Computed values

Within PBE+D3(BJ), WMo3S5Se3 (Pm) (+1% uniaxial strain along [010]) (remark: without LO-TO splitting) is found to have a highest phonon wavenumber at q = 0 (without LO–TO splitting) of 437 cm⁻¹. Within MACE-MPA-0 (machine-learned potential), MoNb2CN2 (P-6m2) (remark: without LO-TO splitting) is found to have a highest phonon wavenumber at q = 0 (without LO–TO splitting) of 602 cm⁻¹. Within r2SCAN meta-GGA, B2NP (P3m1, No. 156) (+1% uniaxial deformation along [1-100]) (remark: without LO-TO splitting) is found to have a highest phonon wavenumber at q = 0 (without LO–TO splitting) of 967 cm⁻¹. RuPdNiSi6 (P3m1) was studied in MACE-MPA-0 (machine-learned potential) (remark: without LO-TO splitting), where its highest phonon wavenumber at q = 0 (without LO–TO splitting) equals 324 cm⁻¹.